DFT results

hydrogenated amorphous silicon carbonitride (SiCN:H) with 39% H (modelled as Si36N22C28H54), reaction Si-H + H2O → Si-OH + H2 of one molecule with one Si-H bond, at one 1.5 Å bond picked for a low transition state, with the attacked Si bonded to 1 H, 1 N and 2 C, and the leaving H to 1 Si, at the transition state by r2SCAN+rVV10 (remark: the glass is a bond-switching model) -> partial charge of the attacked silicon from Bader analysis 2.88 e, net Bader charge on the departing H -0.54 e, Bader charge of the oxygen from the molecule -1.36 e, net atomic charge of the transferred H from Bader analysis 0.48 e
organosilicate glass (SiCOH) with CH3/Si = 2/3 (Si27C18O45H54 model), reaction Si-O + HF → Si-F + H-O of one molecule with one Si-O bond, at one 1.64 Å bond picked for a low product, with the attacked Si bonded to 3 O and 1 C, and the leaving O to 2 Si at an angle of 134° to the bond, with the molecule beside it, before it reacts by r2SCAN+rVV10 (remark: the glass is a bond-switching model) -> partial charge of the attacked silicon from Bader analysis 3.15 e, net Bader charge on the departing O -1.63 e, Bader charge of the fluorine from the molecule -0.79 e, net atomic charge of the transferred H from Bader analysis 0.74 e
glassy SiO2, reaction Si-O + HCl → Si-Cl + H-O of one molecule with one Si-O bond, at one 1.61 Å bond picked as typical, with the attacked Si bonded to 4 O, and the leaving O to 2 Si at an angle of 158° to the bond, before the molecule comes by r2SCAN+rVV10 (remark: a learned potential made the glass) -> partial charge of the attacked silicon from Bader analysis 3.27 e, net Bader charge on the departing O -1.64 e
hydrogenated amorphous silicon carbonitride (SiCN:H) with 21% H (modelled as Si46N32C26H28), reaction Si-N + H2O → Si-OH + H-N of one molecule with one Si-N bond, at one 1.81 Å bond picked as typical, with the attacked Si bonded to 3 N and 1 C, and the leaving N to 3 Si at angles of 113° and 121° to the bond, before the molecule comes by r2SCAN+rVV10 (remark: the glass is a bond-switching model) -> partial charge of the attacked silicon from Bader analysis 3.02 e, net Bader charge on the departing N -2.28 e
silicon-rich hydrogenated amorphous silicon nitride (SiN:H) with 13% H (modelled as Si52N56H16), reaction Si-Si + H2O → Si-OH + H-Si of one molecule with one Si-Si bond, at one 2.58 Å bond picked as typical, with the attacked Si bonded to 3 N and 1 Si, and the leaving Si to 3 N and 1 Si at angles of 100°, 117° and 123° to the bond, with the molecule beside it, before it reacts by r2SCAN+rVV10 (remark: the glass is a bond-switching model) -> partial charge of the attacked silicon from Bader analysis 2.24 e, net Bader charge on the departing Si 2.31 e, Bader charge of the oxygen from the molecule -1.36 e, net atomic charge of the transferred H from Bader analysis 0.64 e
organosilicate glass (SiCOH) with CH3/Si = 1/3 (Si30C10O55H30 model), reaction Si-CH3 + HF → Si-F + CH4 of one molecule with one Si-CH3 bond, at one 1.84 Å bond picked as typical, with the attacked Si bonded to 3 O and 1 C, and the leaving C to 3 H and 1 Si at angles of 111°, 111° and 111° to the bond, with the molecule beside it, before it reacts by r2SCAN+rVV10 (remark: the glass is a bond-switching model) -> partial charge of the attacked silicon from Bader analysis 3.16 e, net Bader charge on the departing C -0.74 e, Bader charge of the fluorine from the molecule -0.80 e, net atomic charge of the transferred H from Bader analysis 0.76 e
CH2-bridged OSG (SiCOH) with CH2 at 25% of the bridging sites (modeled as Si32C16O48H32), reaction Si-O + HCl → Si-Cl + H-O of one molecule with one Si-O bond, at one 1.63 Å bond picked for a low transition state, with the attacked Si bonded to 3 O and 1 C, and the leaving O to 2 Si at an angle of 130° to the bond, in the product by r2SCAN+rVV10 (remark: the glass is a bond-switching model; the attacked bond doesn't fully break) -> partial charge of the attacked silicon from Bader analysis 3.07 e, net Bader charge on the departing O -1.53 e, Bader charge of the chlorine from the molecule -0.76 e, net atomic charge of the transferred H from Bader analysis 0.67 e
a-SiC:H with 42 at.% H (modeled as Si40C44H60), reaction Si-Si + HCl → Si-Cl + H-Si of one molecule with one Si-Si bond, at one 2.4 Å bond picked as typical, with the attacked Si bonded to 1 H, 1 C and 2 Si, and the leaving Si to 3 C and 1 Si at angles of 89°, 111° and 119° to the bond, in the product by r2SCAN+rVV10 (remark: the glass is a bond-switching model) -> partial charge of the attacked silicon from Bader analysis 1.63 e, net Bader charge on the departing Si 2.74 e, Bader charge of the chlorine from the molecule -0.77 e, net atomic charge of the transferred H from Bader analysis -0.68 e
H-containing amorphous SiOCN (11 at.% H, simulated as Si40O40N18C10H14), reaction Si-C + NH3 → Si-NH2 + H-C of one molecule with one Si-C bond, at one 1.89 Å bond picked for a low transition state, with the attacked Si bonded to 2 O, 1 N and 1 C, and the leaving C to 2 H and 2 Si at angles of 101°, 111° and 118° to the bond, before the molecule comes by r2SCAN+rVV10 (remark: the glass is a bond-switching model) -> partial charge of the attacked silicon from Bader analysis 3.09 e, net Bader charge on the departing C -1.39 e
hydrogenated amorphous silicon nitride (SiN:H) with 20% H (modelled as Si44N62H26), reaction Si-N + H2S → Si-SH + H-N of one molecule with one Si-N bond, at one 1.79 Å bond picked for a low transition state, with the attacked Si bonded to 1 H and 3 N, and the leaving N to 1 H and 2 Si at angles of 119° and 126° to the bond, before the molecule comes by r2SCAN+rVV10 (remark: the glass is a bond-switching model) -> partial charge of the attacked silicon from Bader analysis 3.00 e, net Bader charge on the departing N -1.95 e
glassy Si2N2O, reaction Si-O + HCl → Si-Cl + H-O of one molecule with one Si-O bond, at one 1.63 Å bond picked as typical, with the attacked Si bonded to 2 O and 2 N, and the leaving O to 2 Si at an angle of 135° to the bond, before the molecule comes by r2SCAN+rVV10 (remark: a learned potential made the glass) -> partial charge of the attacked silicon from Bader analysis 3.20 e, net Bader charge on the departing O -1.64 e
organosilicate glass (SiCOH) with one methyl group to each Si (modelled as Si22C22O33H66), reaction Si-O + HBr → Si-Br + H-O of one molecule with one Si-O bond, at one 1.64 Å bond picked for a low transition state, with the attacked Si bonded to O at 1.61, O at 1.64, O at 1.64 and C at 1.84 Å, and the leaving O to 2 Si at an angle of 127° to the bond, with the molecule beside it, before it reacts by r2SCAN+rVV10 (remark: the glass is a bond-switching model) -> partial charge of the attacked silicon from Bader analysis 3.15 e, net Bader charge on the departing O -1.62 e, Bader charge of the bromine from the molecule -0.28 e, net atomic charge of the transferred H from Bader analysis 0.26 e
amorphous SiOₓ with x = 1.5 (modelled as Si44O66), reaction Si-O + HF → Si-F + H-O of one molecule with one Si-O bond, at one 1.65 Å bond picked for a low transition state, with the attacked Si bonded to 3 O and 1 Si, and the leaving O to 2 Si at an angle of 136° to the bond, at the transition state by r2SCAN+rVV10 (remark: the glass is a bond-switching model; the highest of 2 saddles) -> partial charge of the attacked silicon from Bader analysis 2.20 e, net Bader charge on the departing O -1.55 e, Bader charge of the fluorine from the molecule -0.82 e, net atomic charge of the transferred H from Bader analysis 0.69 e
FSG (SiOF) with 7 at.% F (modeled as Si36F8O68), reaction Si-F + HBr → Si-Br + HF of one molecule with one Si-F bond, at one 1.57 Å bond picked as typical, with the attacked Si bonded to 1 F and 3 O, and the leaving F to 1 Si, at the transition state by r2SCAN+rVV10 (remark: the glass is a bond-switching model) -> partial charge of the attacked silicon from Bader analysis 3.18 e, net Bader charge on the departing F -0.79 e, Bader charge of the bromine from the molecule -0.46 e, net atomic charge of the transferred H from Bader analysis 0.52 e
amorphous Hf2Si2O5N2, reaction Si-O + HF → Si-F + H-O of one molecule with one Si-O bond, at one 1.6 Å bond picked for a low transition state, with the attacked Si bonded to 3 O and 1 N, and the leaving O to 1 Si and 1 Hf at an angle of 137° to the bond, at the transition state by r2SCAN+rVV10 (remark: a learned potential made the glass; other bonds change too; the highest of 2 saddles; the attacked bond doesn't fully break) -> partial charge of the attacked silicon from Bader analysis 3.18 e, net Bader charge on the departing O -1.47 e, Bader charge of the fluorine from the molecule -0.80 e, net atomic charge of the transferred H from Bader analysis 0.68 e
hydrogen-free a-SiOC containing 9 at.% carbon (Si42C10O64 cell), reaction Si-O + H2 → Si-H + H-O of one molecule with one Si-O bond, at one 1.7 Å bond picked for a low transition state, with the attacked Si bonded to 3 O and 1 C, and the leaving O to 2 Si at an angle of 125° to the bond, in the product by r2SCAN+rVV10 (remark: the glass is a bond-switching model) -> partial charge of the attacked silicon from Bader analysis 3.00 e, net Bader charge on the departing O -1.47 e, q_Bader(attacking H of the molecule) -0.66 e, net atomic charge of the transferred H from Bader analysis 0.67 e